Simulation summary

When CaLaIrZn in No. 38 (uniaxial strain ε = -0.75% along [001]) is calculated with r2SCAN, the average volume per atom is 24.5 Å³ per atom.
We ran PBEsol on Al5N2As2Sb in No. 160 and found that its average volume per atom is 18.1 Å³ per atom.